Relaxed structures from a DFT study of these cases:
- W on Zn's site with added H near the interface of amorphous HfO2 on amorphous InGaZn4O7
- W on Zn's site near the interface of amorphous HfO2 on amorphous InGaZn4O7

They can include metastable forms and reference structures, such as a clean host or a free molecule. Learned potentials proposed many of the starting structures, and made any amorphous part.

A periodic cell (Ga11HHf40In11O157WZn43, charge +4, net moment 1 μB), relaxed in r2SCAN:
264
Lattice="11 0 0 0 11 0 0 0 26.5684" pbc="T T T"
O 4.376 8.573 0.126
O 10.9 7.12 0.581
O 2.913 6.468 0.657
In 1.559 2.52 0.789
O 6.745 8.966 0.945
O 9.709 9.514 0.884
Zn 7.318 7.112 1.147
Zn 0.164 10.798 1.059
O 6.161 5.544 1.302
Zn 5.89 1.789 1.445
O 1.331 4.451 1.463
Zn 2.848 8.361 1.468
O 1.851 9.958 1.499
O 5.17 10.972 1.536
In 7.973 10.514 1.594
O 10.902 1.593 1.968
Zn 4.414 6.006 1.961
Zn 3.323 0.04 2.162
Zn 10.166 7.956 2.211
O 7.818 1.456 2.269
O 2.664 1.862 2.432
O 5.442 3.232 2.612
O 8.93 4.134 2.633
Zn 5.533 9.145 2.572
Ga 9.331 2.367 2.712
Zn 6.96 4.369 2.669
O 8.424 7.257 2.792
O 4.236 7.787 2.859
Zn 1.48 5.144 3.224
O 3.46 5.4 3.6
O 0.134 6.485 3.648
O 7.065 9.964 3.598
Zn 1.007 1.832 3.673
In 3.752 3.206 3.731
O 10.286 9.149 3.919
O 4.025 10.543 4.002
In 9.083 5.693 4.102
Zn 5.803 0.261 4.374
O 1.739 3.493 4.439
Zn 8.221 8.663 4.438
O 9.981 1.867 4.459
O 7.133 4.874 4.604
Ga 3.638 7.026 4.581
O 2.216 8.331 4.576
Zn 10.175 10.938 4.658
Ga 0.435 7.926 4.767
O 5.033 2.049 5.043
O 1.31 0.295 5.071
Ga 2.759 10.012 5.156
Zn 6.38 3.355 5.405
O 8.318 7.181 5.673
O 5.074 7.365 5.684
Zn 1.077 4.643 5.917
O 10.087 4.93 5.856
Zn 9.589 3.038 6.047
Zn 6.564 6.144 6.047
O 8.95 10.415 6.077
O 2.398 6.055 6.255
O 6.031 10.847 6.386
Ga 1.232 1.315 6.633
O 0.147 7.914 6.584
O 7.788 2.414 6.704
Zn 5.408 8.983 6.661
Zn 4.702 1.307 6.786
Ga 7.721 0.504 6.878
O 0.461 2.934 6.935
O 5.398 4.491 6.859
O 3.308 9.47 6.884
In 9.525 6.519 7.302
Zn 10.216 9.542 7.29
O 2.893 1.121 7.434
Zn 3.742 5.257 7.413
Zn 2.044 7.658 7.511
O 0.265 0.173 7.735
O 7.702 5.476 7.98
In 6.646 3.613 8.343
O 6.4 8.314 8.27
Ga 2.704 10.438 8.464
O 5.267 2.008 8.552
O 7.784 0.265 8.7
Zn 0.623 3.81 8.717
O 9.444 8.356 8.698
O 10.729 5.534 8.762
O 3.562 6.862 8.771
O 2.599 4.086 8.906
O 1.612 9.003 8.958
Zn 3.366 2.324 9.237
Zn 4.677 8.344 9.314
Ga 0.316 0.85 9.454
Zn 5.864 0.503 9.58
In 6.782 6.388 9.575
O 4.284 10.242 9.587
In 7.742 9.298 9.671
O 10.573 2.479 9.794
O 2.11 0.754 9.884
O 5.355 4.878 10.06
Zn 8.445 1.441 10.23
In 10.944 8.851 10.22
O 7.414 3.112 10.361
In 3.302 5.53 10.361
O 10.206 10.797 10.415
Ga 10.328 5.868 10.491
O 6.091 7.951 10.758
O 8.469 6.083 10.93
O 7.072 10.974 11.062
O 4.113 2.028 11.165
O 0.537 7.1 11.159
Zn 5.622 3.319 11.308
O 8.924 8.813 11.428
In 3.431 10.927 11.511
Zn 8.46 4.2 11.611
O 10.465 4.486 11.728
Zn 10.765 2.537 11.764
O 2.309 4.637 12.011
O 3.719 6.919 12.119
O 1.69 9.83 12.15
Zn 9.085 10.633 12.056
O 9.074 1.581 12.299
Zn 2.697 2.73 12.296
Zn 2.028 7.944 12.298
Ga 5.247 7.934 12.411
Zn 8.339 7.37 12.503
O 4.865 9.714 12.594
Zn 6.451 10.85 12.883
O 1.069 1.85 12.963
Zn 0.652 5.365 13.044
O 5.202 3.991 13.135
H 0.025 9.935 13.09
Zn 3.616 5.185 13.4
O 6.586 7.103 13.427
O 8.249 4.107 13.557
O 3.636 0.674 13.67
O 10.239 9.78 13.674
O 6.551 1.637 13.778
Zn 1.749 10.968 13.85
Ga 8.307 2.265 13.887
Zn 6.525 5.083 13.91
O 1.289 7.065 13.897
O 9.738 6.812 13.99
O 2.965 3.135 14.329
O 7.321 9.727 14.271
O 10.951 4.257 14.63
Hf 4.806 2.277 14.658
Zn 4.447 10.199 14.727
W 10.805 8.142 14.832
O 4.526 8.28 14.927
O 1.555 9.241 14.948
Hf 1.142 2.654 14.95
O 9.438 1.462 15.148
O 3.276 5.681 15.194
Hf 9.272 5.118 15.391
Hf 8.81 10.429 15.384
O 7.322 5.847 15.523
Hf 6.633 7.839 15.513
O 1.215 0.783 15.597
Hf 2.69 7.56 15.649
O 8.699 8.262 15.893
O 4.856 0.757 16.038
O 5.116 3.758 16.043
O 8.2 3.628 16.19
O 0.652 7.267 16.308
O 10.519 9.593 16.333
O 7.6 0.458 16.522
O 1.798 3.362 16.765
Hf 3.384 4.663 16.957
O 5.697 6.719 17.018
O 6.044 9.219 16.973
O 2.985 9.121 17.107
Hf 1.392 10.383 17.084
O 9.602 5.877 17.217
Hf 8.716 2.047 17.383
Hf 6.603 4.784 17.4
O 3.119 6.615 17.54
Hf 5.885 0.195 17.69
Hf 10.179 7.804 17.712
O 10.258 0.801 18.099
Hf 4.627 8.092 18.066
O 2.042 0.843 18.208
O 10.145 3.404 18.217
O 7.275 3.047 18.414
O 4.801 4.465 18.448
Hf 0.921 2.414 18.561
O 0.453 9.248 18.668
O 8.733 8.687 18.848
O 7.587 0.539 18.915
O 7.588 5.881 18.864
O 4.793 9.998 18.943
O 5.124 1.604 19.199
O 2.224 4.015 19.176
O 0.118 6.638 19.239
Hf 9.421 5.08 19.316
Hf 9.323 10.632 19.634
O 5.523 7.503 19.796
Hf 4.148 3.35 20.071
Hf 7.588 7.704 20.282
Hf 7.163 2.086 20.408
Hf 1.595 5.579 20.409
Hf 4.342 0.076 20.545
O 0.551 2.044 20.499
Hf 1.134 8.871 20.528
O 8.56 3.7 20.553
O 2.622 7.44 20.645
O 2.396 10.391 20.625
O 8.982 1.201 20.82
O 10.815 4.664 20.879
O 8.904 6.455 20.997
O 3.285 1.782 21.09
O 5.824 3.515 21.11
O 10.824 10.376 21.053
O 8.283 9.551 21.21
O 3.372 4.846 21.345
O 6.14 0.558 21.409
Hf 9.984 2.778 21.675
Hf 4.626 7.405 21.689
O 4.675 9.487 21.834
Hf 1.553 0.845 21.885
O 10.969 7.897 22.029
O 6.66 8.005 22.144
O 1.3 5.797 22.478
O 5.675 5.907 22.593
O 7.721 2.51 22.677
Hf 10.007 5.979 22.669
Hf 6.543 10.046 22.697
O 1.481 3.014 22.829
Hf 9.903 9.833 22.891
O 10.771 1.103 22.998
Hf 6.449 4.096 23.024
O 1.468 9.654 22.968
O 10.156 3.968 23.328
Hf 2.744 4.409 23.293
O 3.541 7.401 23.385
O 8.14 5.471 23.497
Hf 1.508 7.629 23.514
O 8.26 10.833 23.548
O 4.548 3.439 23.627
O 2.531 0.844 23.693
O 8.893 8.135 23.696
Hf 7.034 7.108 24.115
O 5.693 0.593 24.208
O 6.06 8.922 24.491
Hf 0.362 2.453 24.567
O 10.902 6.708 24.551
Hf 7.688 1.457 24.652
O 2.38 5.702 24.846
O 10.714 9.699 24.785
Hf 4.081 1.802 24.858
O 7.114 3.534 25.01
Hf 1.829 10.407 24.97
Zn 9.03 4.109 25.052
O 9.456 2.051 25.199
O 5.552 6.074 25.216
O 2.087 8.41 25.305
O 2.335 2.985 25.352
Hf 3.869 7.13 25.48
Hf 9.807 8.117 25.705
O 3.627 0.002 25.816
O 10.908 4.1 25.81
O 8.118 7.068 25.909
O 0.853 0.907 26.011
Hf 5.53 10.144 26.12
O 7.245 0.356 26.304
Zn 5.851 4.374 26.307
O 5.005 2.595 26.42
Hf 1.045 5.654 26.447

A periodic cell (Ga11HHf40In11O157WZn43, charge +4, net moment 1 μB), relaxed in r2SCAN:
264
Lattice="11 0 0 0 11 0 0 0 26.5684" pbc="T T T"
O 4.337 8.539 0.161
O 2.912 6.411 0.635
O 10.89 7.09 0.553
In 1.454 2.497 0.854
O 9.687 9.481 0.857
O 6.693 8.954 0.988
Zn 7.306 7.114 1.121
Zn 0.136 10.758 1.084
O 6.149 5.55 1.296
Zn 5.874 1.773 1.466
O 1.244 4.449 1.475
Zn 2.813 8.315 1.464
O 1.823 9.918 1.512
In 7.956 10.483 1.59
O 5.12 10.967 1.559
O 10.845 1.545 2.014
Zn 4.398 5.994 1.968
Zn 3.276 0.018 2.191
Zn 10.152 7.921 2.19
O 7.783 1.422 2.282
O 2.609 1.835 2.47
O 5.394 3.242 2.589
O 8.894 4.111 2.64
Zn 5.494 9.129 2.613
Ga 9.283 2.345 2.748
Zn 6.923 4.366 2.671
O 8.406 7.241 2.783
O 4.189 7.773 2.877
Zn 1.457 5.156 3.214
O 3.433 5.392 3.606
O 0.11 6.502 3.649
O 7.033 9.953 3.615
Zn 0.966 1.821 3.722
In 3.721 3.196 3.729
O 10.243 9.155 3.909
O 4.002 10.552 4.033
In 9.063 5.68 4.094
Zn 5.792 0.262 4.397
O 1.71 3.5 4.431
Zn 8.197 8.646 4.428
O 9.943 1.865 4.492
O 7.11 4.869 4.598
Ga 3.596 7.018 4.601
O 2.179 8.337 4.606
Zn 10.129 10.931 4.676
Ga 0.393 7.947 4.771
O 5.026 2.066 5.044
O 1.261 0.277 5.115
Ga 2.734 10.015 5.181
Zn 6.37 3.366 5.451
O 8.289 7.174 5.681
O 5.053 7.378 5.675
O 10.08 4.94 5.849
Zn 1.075 4.657 5.897
Zn 6.534 6.15 6.018
Zn 9.579 3.05 6.078
O 8.919 10.408 6.101
O 2.403 6.063 6.258
O 6.025 10.866 6.419
O 0.102 7.934 6.595
Ga 1.181 1.312 6.67
O 7.783 2.418 6.733
Zn 5.403 8.993 6.655
Zn 4.674 1.319 6.777
Ga 7.722 0.509 6.933
O 0.46 2.961 6.927
O 5.444 4.532 6.903
O 3.314 9.472 6.893
In 9.516 6.519 7.292
Zn 10.178 9.557 7.322
O 2.863 1.122 7.423
Zn 3.758 5.267 7.431
Zn 2.031 7.66 7.513
O 0.162 0.23 7.794
O 7.769 5.438 8.026
O 6.402 8.307 8.26
In 6.694 3.59 8.389
O 5.245 2.037 8.53
Ga 2.717 10.456 8.466
Zn 0.69 3.912 8.669
O 7.811 0.275 8.757
O 10.777 5.629 8.756
O 3.548 6.873 8.784
O 9.424 8.43 8.797
O 2.655 4.121 8.881
O 1.595 9.039 8.919
Zn 3.355 2.338 9.239
Zn 4.666 8.354 9.293
Zn 5.855 0.537 9.528
Ga 0.312 0.925 9.494
In 6.757 6.403 9.526
O 4.292 10.248 9.565
In 7.687 9.328 9.726
O 10.76 2.615 9.795
O 2.122 0.755 9.878
O 5.367 4.89 10.082
In 10.977 8.952 10.219
O 7.408 3.054 10.422
In 3.311 5.536 10.386
Ga 10.306 5.983 10.466
Zn 8.366 1.269 10.585
O 10.293 10.888 10.631
O 6.088 7.958 10.741
O 8.434 6.119 10.894
O 6.943 10.948 11.049
O 4.099 2.052 11.164
O 0.505 7.211 11.158
Zn 5.622 3.334 11.342
O 8.864 8.753 11.525
In 3.49 10.947 11.503
Zn 8.423 4.231 11.618
Zn 10.815 2.834 11.702
O 10.413 4.678 11.768
O 2.248 4.635 12.007
O 3.678 6.922 12.115
H 8.982 9.473 12.16
O 1.739 9.914 12.167
O 9.209 1.732 12.346
Zn 2.668 2.728 12.283
Zn 2.007 8 12.311
Ga 5.222 7.917 12.374
Zn 10.678 0.26 12.553
Zn 8.303 7.203 12.569
O 4.845 9.682 12.595
O 0.969 1.806 12.891
Zn 6.481 10.859 12.866
Zn 0.587 5.473 13.122
O 5.15 4.013 13.152
Zn 3.539 5.181 13.431
O 6.513 7.088 13.443
O 8.22 4.176 13.575
O 3.715 0.668 13.675
O 6.579 1.682 13.756
O 10.021 9.866 13.778
Ga 8.342 2.333 13.922
O 1.246 7.157 13.897
Zn 6.487 5.06 13.977
O 9.719 6.799 13.981
Zn 1.954 10.814 13.974
O 2.911 3.084 14.272
O 6.988 9.777 14.412
Hf 4.806 2.285 14.639
O 10.898 4.272 14.649
Zn 4.66 10.196 14.729
W 10.691 8.256 14.789
Hf 1.088 2.652 14.936
O 4.414 8.292 15.041
O 1.471 9.263 15.044
O 9.461 1.51 15.181
O 3.15 5.67 15.219
Hf 8.685 10.396 15.35
O 1.214 0.782 15.541
Hf 9.275 5.181 15.489
Hf 6.548 7.848 15.518
O 7.313 5.879 15.561
Hf 2.573 7.559 15.712
O 8.607 8.289 15.724
O 5.088 3.783 16.025
O 4.872 0.793 16.056
O 8.175 3.665 16.214
O 0.516 7.273 16.273
O 10.397 9.592 16.378
O 7.559 0.571 16.482
O 1.757 3.372 16.71
Hf 3.351 4.66 16.991
O 5.605 6.71 17.014
O 6.036 9.224 17.002
Hf 1.286 10.461 17.109
O 2.799 9.078 17.251
Hf 8.761 2.051 17.384
Hf 6.561 4.848 17.392
O 9.572 5.904 17.364
O 3.053 6.583 17.591
Hf 5.913 0.223 17.68
Hf 10.226 7.809 17.801
O 10.362 0.871 18.006
O 2.097 0.914 18.136
Hf 4.562 8.127 18.065
O 10.155 3.408 18.205
O 4.829 4.438 18.443
Hf 0.953 2.459 18.53
O 7.546 3.311 18.601
O 8.657 8.713 18.731
O 0.237 9.501 18.736
O 7.697 0.658 18.871
O 7.457 5.969 18.888
O 4.752 10.04 18.879
O 2.306 4.044 19.075
O 5.205 1.631 19.183
O 0.438 7.049 19.317
Hf 9.085 4.827 19.366
Hf 9.445 10.632 19.602
O 5.517 7.605 19.781
Hf 4.187 3.331 20.059
Hf 7.61 7.747 20.237
Hf 1.629 5.631 20.298
Hf 4.341 0.063 20.498
O 0.732 2.008 20.469
Hf 7.218 2.054 20.524
Hf 1.125 8.819 20.458
O 2.412 10.37 20.523
O 10.873 4.622 20.56
O 2.707 7.49 20.668
O 9.115 1.273 20.785
O 8.527 3.716 20.918
O 8.957 6.456 20.9
O 3.356 1.747 21.137
O 5.834 3.525 21.106
O 8.532 9.485 21.1
O 10.928 10.415 21.106
O 6.196 0.435 21.324
O 3.397 4.888 21.266
Hf 10.234 2.811 21.631
Hf 4.631 7.448 21.661
Hf 1.607 0.74 21.883
O 4.567 9.527 21.883
O 10.985 7.991 22.053
O 6.673 8.137 22.131
O 1.249 5.845 22.358
O 5.733 5.951 22.527
O 7.433 2.332 22.745
Hf 9.958 6.073 22.682
O 1.498 3.114 22.835
Hf 9.825 9.808 22.802
O 10.805 1.163 22.936
Hf 6.32 10.117 22.851
Hf 6.433 4.09 23.043
O 1.681 9.678 22.992
O 10.179 4.045 23.238
Hf 2.765 4.522 23.186
O 3.542 7.291 23.362
O 8.116 5.45 23.502
Hf 1.53 7.66 23.485
O 8.172 10.737 23.541
O 8.927 8.002 23.603
O 4.512 3.474 23.653
O 2.368 0.962 23.799
Hf 7.009 7.111 24.048
O 5.607 0.535 24.237
O 10.931 6.691 24.537
O 5.919 8.843 24.544
Hf 0.443 2.398 24.556
Hf 7.675 1.442 24.659
O 10.72 9.636 24.687
O 2.375 5.675 24.819
Hf 4.008 1.863 24.918
O 7.155 3.52 25.025
Zn 9.072 4.071 24.97
Hf 1.811 10.384 25.001
O 9.478 2.011 25.072
O 5.555 6.022 25.165
O 2.103 8.377 25.302
O 2.328 2.95 25.521
Hf 3.883 7.103 25.469
Hf 9.819 8.089 25.669
O 3.59 0.011 25.832
O 10.911 4.052 25.771
O 8.083 7.14 25.871
O 0.789 0.858 26.044
Hf 5.467 10.129 26.175
O 7.211 0.317 26.303
Zn 5.887 4.372 26.302
O 5.065 2.578 26.411
Hf 1.04 5.615 26.414

A periodic cell (Ga11HHf40In11O157WZn43, charge +3), relaxed in r2SCAN:
264
Lattice="11 0 0 0 11 0 0 0 26.5684" pbc="T T T"
O 4.377 8.584 0.118
O 10.907 7.117 0.567
O 2.919 6.474 0.654
In 1.546 2.513 0.805
O 6.751 8.972 0.936
O 9.711 9.512 0.88
Zn 7.326 7.118 1.134
Zn 0.164 10.795 1.054
O 6.169 5.55 1.301
Zn 5.9 1.787 1.423
Zn 2.848 8.368 1.449
O 1.321 4.457 1.459
O 1.85 9.961 1.521
O 5.168 10.973 1.53
In 7.979 10.517 1.586
O 10.903 1.587 1.988
Zn 4.424 6.028 1.954
Zn 3.329 0.045 2.165
Zn 10.175 7.959 2.196
O 7.823 1.451 2.287
O 2.662 1.862 2.448
O 5.447 3.231 2.59
O 8.937 4.133 2.633
Zn 5.537 9.158 2.554
Ga 9.335 2.365 2.727
Zn 6.963 4.367 2.663
O 8.433 7.261 2.789
O 4.235 7.808 2.859
Zn 1.498 5.169 3.204
O 3.475 5.419 3.6
O 0.148 6.507 3.648
O 7.066 9.965 3.598
Zn 1.013 1.839 3.691
In 3.766 3.216 3.719
O 10.282 9.165 3.914
O 4.032 10.58 4.016
In 9.094 5.699 4.091
Zn 5.825 0.271 4.383
O 1.753 3.516 4.42
Zn 8.229 8.671 4.435
O 9.988 1.878 4.477
O 7.145 4.879 4.594
Ga 3.647 7.049 4.582
O 2.218 8.352 4.595
Zn 10.172 10.945 4.679
Ga 0.433 7.954 4.769
O 5.058 2.076 5.039
O 1.298 0.296 5.1
Ga 2.77 10.034 5.165
Zn 6.408 3.37 5.438
O 8.318 7.191 5.679
O 5.091 7.388 5.676
O 10.105 4.954 5.843
Zn 1.103 4.674 5.886
Zn 6.571 6.153 6.027
Zn 9.612 3.061 6.063
O 8.959 10.407 6.099
O 2.426 6.078 6.26
O 6.062 10.872 6.405
O 0.131 7.942 6.589
Ga 1.211 1.333 6.654
O 7.817 2.425 6.722
Zn 5.438 9.001 6.667
Zn 4.708 1.324 6.768
Ga 7.759 0.513 6.926
O 0.494 2.983 6.913
O 5.461 4.532 6.887
O 3.354 9.492 6.875
In 9.542 6.538 7.291
Zn 10.224 9.568 7.347
O 2.892 1.137 7.409
Zn 3.784 5.28 7.424
Zn 2.055 7.668 7.515
O 0.17 0.272 7.774
O 7.772 5.465 8.001
O 6.442 8.328 8.277
In 6.711 3.604 8.377
Ga 2.747 10.469 8.446
O 5.274 2.038 8.52
O 7.839 0.28 8.748
Zn 0.721 3.929 8.659
O 10.787 5.63 8.748
O 3.579 6.893 8.786
O 9.485 8.447 8.825
O 2.686 4.134 8.868
O 1.598 9.071 8.877
Zn 3.382 2.348 9.232
Zn 4.706 8.365 9.315
Zn 5.885 0.536 9.521
Ga 0.332 0.946 9.481
In 6.779 6.419 9.528
O 4.315 10.258 9.547
O 10.8 2.64 9.795
In 7.75 9.337 9.751
O 2.141 0.763 9.859
O 5.393 4.893 10.064
In 0.056 8.99 10.281
O 7.428 3.059 10.396
In 3.336 5.543 10.381
Ga 10.333 6.005 10.459
Zn 8.391 1.277 10.562
O 10.298 10.923 10.617
O 6.118 7.965 10.764
O 8.459 6.122 10.879
O 6.976 10.951 11.041
O 4.12 2.05 11.142
O 0.572 7.195 11.127
Zn 5.641 3.329 11.323
O 8.94 8.752 11.543
In 3.495 10.937 11.482
Zn 8.452 4.228 11.592
Zn 10.858 2.853 11.704
O 10.434 4.696 11.764
O 2.281 4.601 11.991
O 3.707 6.9 12.114
O 1.74 9.863 12.084
H 9.113 9.406 12.246
O 9.21 1.783 12.324
Zn 2.697 2.69 12.299
Ga 5.234 7.918 12.409
Zn 2.021 7.971 12.355
Zn 10.609 0.296 12.565
Zn 8.305 7.216 12.552
O 4.859 9.693 12.564
O 0.975 1.787 12.896
Zn 6.506 10.825 12.858
O 5.162 3.985 13.134
Zn 0.663 5.435 13.101
Zn 3.567 5.166 13.415
O 6.541 7.06 13.428
O 8.209 4.174 13.544
O 3.671 0.667 13.625
O 6.581 1.654 13.749
O 10.014 9.889 13.754
Ga 8.329 2.329 13.91
O 1.282 7.09 13.916
Zn 1.887 10.822 13.913
Zn 6.468 5.061 13.968
O 9.673 6.857 14.04
O 2.916 3.078 14.283
O 7.038 9.704 14.355
Hf 4.808 2.263 14.639
O 10.92 4.249 14.603
Zn 4.599 10.187 14.701
W 10.72 8.236 14.856
O 4.466 8.265 14.91
Hf 1.108 2.638 14.967
O 1.54 9.266 15.004
O 9.438 1.511 15.175
O 3.218 5.646 15.211
Hf 8.684 10.367 15.318
Hf 9.259 5.159 15.374
O 7.293 5.867 15.549
Hf 6.523 7.832 15.532
O 1.227 0.771 15.56
Hf 2.632 7.539 15.678
O 4.836 0.754 16.017
O 5.085 3.75 16.017
O 8.506 8.369 15.999
O 8.177 3.661 16.172
O 10.431 9.672 16.332
O 0.705 7.361 16.365
O 7.535 0.533 16.482
O 1.765 3.345 16.745
Hf 3.361 4.649 16.984
O 5.621 6.697 17.04
O 5.948 9.216 16.988
Hf 1.349 10.363 17.068
O 9.599 5.891 17.197
O 2.936 9.089 17.174
Hf 8.709 2.042 17.32
Hf 6.598 4.778 17.4
Hf 10.092 7.857 17.536
O 3.08 6.569 17.587
Hf 5.867 0.192 17.685
O 10.252 0.853 18.107
Hf 4.569 8.083 18.102
O 2.015 0.837 18.174
O 10.145 3.437 18.191
O 7.256 3.012 18.381
O 4.802 4.425 18.445
Hf 0.888 2.395 18.557
O 0.324 9.314 18.654
O 7.591 5.868 18.844
O 7.577 0.487 18.902
O 8.696 8.694 18.864
O 4.781 9.989 18.968
O 2.229 4 19.15
O 5.11 1.587 19.196
O 0.155 6.665 19.25
Hf 9.453 5.109 19.288
Hf 9.337 10.608 19.595
O 5.53 7.492 19.805
Hf 4.144 3.329 20.063
Hf 1.596 5.599 20.344
Hf 7.595 7.707 20.272
Hf 7.17 2.067 20.362
Hf 1.085 8.835 20.448
O 0.554 2.043 20.507
O 8.56 3.7 20.513
Hf 4.328 0.057 20.554
O 2.634 7.464 20.61
O 2.375 10.356 20.599
O 8.978 1.186 20.796
O 10.828 4.658 20.861
O 8.912 6.452 20.984
O 3.27 1.762 21.089
O 5.826 3.487 21.101
O 10.835 10.373 21.05
O 8.301 9.551 21.235
O 3.404 4.883 21.299
O 6.142 0.551 21.4
Hf 9.96 2.773 21.65
Hf 4.628 7.405 21.679
Hf 1.542 0.808 21.868
O 4.666 9.485 21.856
O 10.958 7.926 22.021
O 6.657 8.008 22.142
O 1.31 5.838 22.432
O 5.681 5.905 22.6
Hf 10.033 5.967 22.631
O 7.754 2.516 22.668
Hf 6.551 10.05 22.689
O 1.538 3.065 22.859
Hf 9.89 9.841 22.87
O 10.777 1.122 22.985
Hf 6.462 4.088 22.998
O 1.484 9.681 22.984
Hf 2.785 4.475 23.235
O 10.18 3.966 23.303
O 3.532 7.38 23.373
O 8.158 5.472 23.48
Hf 1.503 7.661 23.491
O 4.555 3.449 23.62
O 8.258 10.842 23.557
O 2.494 0.875 23.705
O 8.881 8.151 23.701
Hf 7.04 7.104 24.1
O 5.693 0.597 24.212
Hf 0.394 2.463 24.549
O 10.91 6.714 24.526
O 6.061 8.921 24.491
Hf 7.695 1.47 24.648
O 2.392 5.691 24.842
O 10.711 9.695 24.773
Hf 4.066 1.824 24.854
O 7.116 3.545 24.992
Zn 9.041 4.117 25.014
Hf 1.82 10.417 24.971
O 9.467 2.064 25.177
O 5.553 6.088 25.221
O 2.089 8.414 25.297
O 2.337 2.958 25.423
Hf 3.867 7.138 25.469
Hf 9.81 8.111 25.682
O 3.627 0.01 25.806
O 10.911 4.107 25.793
O 8.125 7.057 25.902
O 0.831 0.898 26.019
Hf 5.529 10.157 26.099
O 7.241 0.379 26.314
Zn 5.855 4.386 26.29
O 5.021 2.603 26.406
Hf 1.05 5.648 26.429
